Simulation summary

Formula; Symmetry; Case; Method; Remark; Result
one V atom on free-standing monolayer 1H-MoS2 with Re in place of one Mo; -; -; HSE06+rVV10 on r2SCAN+rVV10 geometries; "the same calculation in r2SCAN+rVV10 missed its lab check; a lower state that displaces an atom of the sheet isn't counted"; "Eb at the lowest-energy site, relative to the free atom (positive = bound) 2.54 eV; energy relative to an adatom on the pristine sheet at its deepest site -0.53 eV"
Co; Fm-3m; Mn-O pair (Mn on Co's site and interstitial O), 108-site supercell; r2SCAN; "not checked against measurements; r2SCAN overstates cobalt's moment; the functionals find different magnetic states"; E_bind for the most energetically favourable geometry found (positive if bound) 0.287 eV